First-principles data

VTi2Si2C5 in P3m1; r2SCAN+SOC; magnetic moment per atom: 0.09 μB per atom
TaNb3Mo3Al in R3, -0.75% isotropic strain within the (11-20) plane; r2SCAN meta-GGA; N(E) within ~0.2 eV of E_F: 0.576 states/eV per atom; E(ε) − E(0): 2.237 meV per atom; half-trace of the in-plane stress tensor (compression negative): -2.604 GPa
RuCo2GeSi2 in Amm2, +2% uniaxial strain along [001]; GGA-PBEsol; volume: 11.7 Å³/atom
CdZnS2 in P3m1; HSE06@PBE; calculated E_g: 2.31 eV
Mg7SnO8 in R-3m; DFT-LDA; calculated minimum direct band gap: 1.073 eV
1T-titanium diselenide, -0.75% uniaxial strain parallel to [1-100]; r2SCAN+D3(BJ); reflectance at 589 nm: 37.44 %; RI at 589 nm: 2.051; Im(ñ) at 589 nm: 1.951; RI at 193 nm: 1.070; Im(ñ) at 193 nm: 1.644 [measured: unstrained TiSe2 (P-3m1): refractive index 5.92]
YAP (yttrium orthoaluminate), +3% biaxial strain parallel to (100), zero out-of-plane strain; HSE06 hybrid DFT; calculated minimum direct band gap: 7.106 eV
TiFe4Zn in F-43m; GGA-PBEsol (remark: doubtful); N(E) within ~0.2 eV of E_F: 0.639 states/eV per atom; spin polarization near the Fermi level: 10.96 %; maximum site-projected spin moment: 1.589 μ_B
Ga3Se2S in P3m1; HSE06+D3; unit-cell parameter a: 3.704 angstrom; unit cell dimension c: 24.38 angstrom; density: 4.577 g cm⁻³; avg. NN distance r_NN: 2.416 angstrom; minimum first-shell coordination distance d_min of S: 2.364 angstrom; maximum first-shell bond length around sulfur: 2.364 angstrom
Cu3Ni3Cd2 in Pmmm, same cell size and shape as Pt3Ni3Cd2; GGA-PBEsol; θ_D from elastic constants: 293.6 K
NbIrGe in P-42m; PET-OMat-S (machine-learned potential); heat of formation: -0.37 eV/atom
Pb2ZrTiO6 in Pmm2, -1.5% biaxial strain in the (001) plane; GGA-PBEsol; strain along the (001) plane normal: 2.852 %
ScPb2TaO6 in P4/mmm, at p = 16 GPa; GGA-PBEsol; volume: 12.3 Å³/atom
MnIr2Al3 in P4/mmm, -2.4% biaxial strain in the (110) plane; r2SCAN meta-GGA; magnetic moment per atom: 0.43 μB per atom
Hf2NbSe3Te3 in P3m1, +2% biaxial strain in the (0001) plane, other dimensions held; HSE06 hybrid DFT; calculated E_g: 0.00 eV
RbCuGe2 in P42/mmc; HSE06 hybrid DFT; heat of formation: 0.42 eV/atom